DFT results

[PBE0-D3(BJ)/SMD//B3LYP-D4 with 12 explicit outer waters] the aqueous equilibrium [AsO2(HO2)(OH)]⁻ ⇌ [AsO3(HO2)]²⁻ + H⁺, ligand, in any protonation state: peroxide (remark: the same calculation in ωB97M-V/SMD missed its lab check; the method's mean absolute error on like measurements is 2.2 log units): pKa at 25 °C = 6.5
[r²SCAN] Al3Ni [Pnma], Al_i (remark: not checked against measurements; its lowest form is Al on Ni's site plus Ni interstitial): migration volume (along b) = 0.2 Å³, Vineyard attempt frequency (along b) = 8.6 THz, magnitude of the saddle's imaginary frequency (along b) = 1.6 THz
[scalar-relativistic CCSD(T)] single gas-phase pair of neutral O and Sn atoms, lowest state found, referenced to the free atoms (remark: not checked against measurements): interaction energy (0.5 Å apart) = 820.3 eV, interaction energy (0.6 Å apart) = 458.5 eV, interaction energy (0.7 Å apart) = 268.6 eV, interaction energy (0.8 Å apart) = 163.8 eV, interaction energy (0.9 Å apart) = 102.8 eV, interaction energy (1 Å apart) = 64.81 eV
[LAK on r²SCAN geometries] a-InGaZnO (In:Ga:Zn = 5:1:3), In atom (bonded to 6 O; 3.94 Å from the defect) at an O vacancy holding one H (charge -1; as H on metal; the missing O was bonded to 1 Ga and 2 Zn; nearest metals Zn at 2.0 Å, Zn at 2.0 Å, Ga at 2.1 Å, In at 2.6 Å and Ga at 3.3 Å) (remark: such values missed their lab check, which had only other elements; a learned potential made the glass; metals trap two of the electrons, and in HSE06 such forms are almost never as stable as charge +1): quadrupole coupling C_Q of ¹¹⁵In = 142 MHz
[r²SCAN on r²SCAN+rVV10 geometries] Be on the Hf sublattice at the 180° domain boundary on (010) in polar orthorhombic Hf0.5Zr0.5O2 (Pca2_1, No. 29), Pbca-like wall with tetragonal mode reversed and polar layers in registry, layered cation order along c, q = -2, defect at (0, 0, 0) in the nonpolar parent cell, one defect per 53 Å² of wall, wall motion with O passing through the cation plane (remark: not checked against measurements): barrier for the same area of wall without the defect = 0.774 eV
[harmonic transition-state theory on optB88-vdW//rev-vdW-DF2] CH2C(a) → CH2(a) + C(a) on the copper (111) surface (remark: the same calculation in rev-vdW-DF2 missed its lab check on barriers): log10 of the forward rate constant in s⁻¹ (200 °C) = -15.3, log10 of the forward rate constant in s⁻¹ (300 °C) = -10.4, log10 of the forward rate constant in s⁻¹ (400 °C) = -7.1, log10 of the backward rate constant in s⁻¹ (300 °C, per site at unit coverages) = 10.6
[r²SCAN on r²SCAN+rVV10 geometries] amorphous SiO2 bearing 4.1 OH groups per square nanometer, C atom (in C7H11NZr; bonded to 3 H and N; one of 2 alike) of the adsorbed product of the step O-H* + O-Zr(C5H5)(NMe2)2* → (O)2Zr(C5H5)(NMe2)* + HNMe2 (earlier: ZrCp(NMe2)3 binds at O-H and loses NMe2 as HNMe2), adsorbed at a surface density of 0.69 × 10¹⁴ per cm² (remark: one small patch, and a learned potential made the glass; the surface is metastable, as it has a lower form; the product may have lower forms): Bader charge of C (ground state) = 0.35 e, Bader charge of C (with the core hole, counting its charge) = -0.79 e, adsorbate's gain of Bader electrons with the core hole (which overstates the charge transfer) = 0.13, range of the initial-state C 1s shifts over the like atoms (highest less lowest) = 0.27 eV
[B2GP-PLYP-D3(BJ)//ωB97X-D3(BJ)] electron-impact fragmentation of Mo(C2H4)(CO)5 gas into the anion Mo(CO)5⁻ and the cation C2H4⁺ (remark: not checked against measurements): thermochemical threshold energy at 0 K = 9.57 eV
[one-shot HSE06 on r²SCAN+rVV10 orbitals and geometries] freestanding (201)-oriented antipolar Pbca HfO2 thin film with a thickness of 5 cation layers, indexing cell: 10.0 × 5.2 × 5.0 Å, adsorbates: none (remark: not checked against measurements; it may have no barrier to the lower form; only metastable; the k-mesh can miss a band edge): ionisation energy (face with the higher vacuum level) = 7.01 eV, ionisation energy (face with the lower vacuum level) = 6.68 eV, electron affinity (face with the higher vacuum level) = 2.18 eV, electron affinity (face with the lower vacuum level) = 1.85 eV, calculated band gap (counting any surface states) = 4.83 eV
[ωB97M-V//ωB97X-D3(BJ)] gaseous GeMe2(dmae), name: (2-dimethylaminoethoxo)dimethylgermanium (remark: not checked against measurements): adiabatic electron affinity = 1.54 eV
[r²SCAN] scandium-doped wurtzite AlN (16.7% of cation sites), (0001) epitaxial film, -1% biaxial strain, alloy modeled by one Al40Sc8N48 SQS (remark: the same calculation in HSE06 missed its lab check): calculated band gap (counting any defect levels) = 4.44 eV
[ωB97M-V//ωB97X-D3(BJ)] electron-induced heterolytic cleavage CH2FBr → CH2Br⁺ + F⁻ in the gas phase (remark: not checked against measurements): thermochemical threshold energy at 0 K = 9.92 eV
[ωB97M-V without VV10//ωB97X-D3(BJ)] gaseous Ni(CO)2(CNMe), name: dicarbonyl(methyl isocyanide)nickel (remark: not checked against measurements): mean static electronic polarizability = 14.4 Å³
[DD-r²SCAN] wurtzite GaN [P63mc], Cd_Ga, net spin moment: 1 μB for charge 0, 0 μB for charge -1 (remark: such values missed their lab check): vertical emission energy if radiative (electron capture at charge 0) = 2.48 eV, vertical photoionization energy (hole release from charge 0) = 1.21 eV
[r²SCAN+rVV10//rev-vdW-DF2] Rh–ligand bond breaking in Rh(CH3CH(CH2)CH3)(CO)2* to produce Rh(CO)2* + CH3CH(CH2)CH3* on the Al/Rh-terminated RhAl(110) slab (remark: this method puts whole depositions too far uphill): reaction energy (each species adsorbed separately) = -0.27 eV
[LAK on r²SCAN geometries] amorphous In-Ga oxide (In:Ga = 1:1), Ga atom (bonded to 5 O at 1.87 to 2.01 Å), defect-free, quenched sample 1 (remark: such values missed their lab check; a learned potential made the glass): quadrupole coupling C_Q of ⁷¹Ga = 15.7 MHz
[r²SCAN+rVV10] wurtzite AlN with Mg on 8.33% of the cation sites and Si on 8.33% of the cation sites, (0001) film at -1% biaxial strain, one quasi-random Al40Mg4Si4N48 cell: mean Born effective charge of Al (perpendicular to c) = 2.54 e, mean Born effective charge of Al (along c) = 2.68 e, mean Born effective charge of Mg (perpendicular to c) = 1.81 e, mean Born effective charge of Mg (along c) = 1.94 e, mean Born effective charge of Si (perpendicular to c) = 3.09 e, mean Born effective charge of Si (along c) = 3.22 e
[B2GP-PLYP-D3(BJ)//ωB97X-D3(BJ)] gas-phase dissociation Si(SiMe3)F3 → Si(SiMe3)F2 + F (remark: not checked against measurements): bond dissociation energy at 0 K = 6.79 eV
[r²SCAN] amorphous-phase InGaZnO4, O atom (neighbours Ga at 1.91 Å (which has 4 O), Ga at 1.96 Å (5 O), Ga at 1.97 Å (3 O), In at 2.47 Å (6 O); 3.25 Å from the defect) at an O vacancy (charge 0; the missing O was bonded to 1 Ga and 3 Zn; nearest metals Ga at 1.5 Å, Zn at 1.5 Å, Zn at 2.6 Å, Zn at 2.7 Å and Ga at 3.6 Å) (remark: not checked against measurements; a learned potential made the glass; with the core hole its sign may differ): initial-state O 1s binding-energy shift (relative to its element's mean in the defect-free film) = 0.16 eV, initial-state O 1s binding-energy shift (relative to the same atom without the defect) = -0.29 eV
[harmonic transition-state theory on rev-vdW-DF2] elementary step CH2CCHC(CH2)O* + * → CH2C(O)CHCCH* + H* on Mo(110) (remark: this method missed its lab check on barriers): log10 of the forward rate constant in s⁻¹ (200 °C) = 10.1, log10 of the forward rate constant in s⁻¹ (300 °C) = 10.6, log10 of the forward rate constant in s⁻¹ (400 °C) = 11.0, log10 of the backward rate constant in s⁻¹ (300 °C, per site at unit coverages) = 3.3
[ωB97M-V without VV10//ωB97X-D3(BJ)] gaseous ReO, name: rhenium monoxide (remark: a ground state's spin is unsure; lacks the spin-orbit correction): dipole moment = 2.70 D
[CCSD(T)//ωB97X-D3(BJ)] ionizing electron collision that splits a free BiBr molecule to give Br + Bi⁺ + 2e (remark: not checked against measurements; an atom's spin-orbit lowering may be too small): thermochemical threshold energy at 0 K = 9.78 eV
[PBE0-D3(BJ)//ωB97X-D3(BJ)] the gas-phase dissociative electron attachment e⁻ + GeMeCl → GeMe⁻ + Cl (remark: not checked against measurements): thermochemical threshold energy at 0 K = 3.31 eV
[a collision-limit estimate on CCSD(T)//PBE0-D3(BJ)] the gas-phase reaction GaBr → Ga + Br (remark: not checked against measurements): log10 of an upper bound on the high-pressure rate constant in s⁻¹ (200 °C) = -29.5, log10 of an upper bound on the high-pressure rate constant in s⁻¹ (300 °C) = -21.8, log10 of an upper bound on the high-pressure rate constant in s⁻¹ (400 °C) = -16.3